Computed values

formula & space group & system & method & quantum efficiency at a wavelength of 850 nm [%] & saturation photocurrent per unit area [A/cm²] \\
\hline
LiZrPdIn intermetallic & F$\bar{4}$3m & wavelength: 850, thickness: 800, diameter: 10, bias: 2.8, gap: HSE06, bands: hse06 & a photodiode's simulation (drift-diffusion, with HSE06's gap and carriers and r²SCAN's spectrum) & 97 & 8103.2 \\
In7Sb3Te6 & C2 & wavelength: 850, thickness: 800, diameter: 10, bias: 2.8, gap: HSE06, bands: hse06 & a photodiode's simulation (drift-diffusion, with HSE06's gap and carriers and r²SCAN's spectrum) & 94 & 20538.7 \\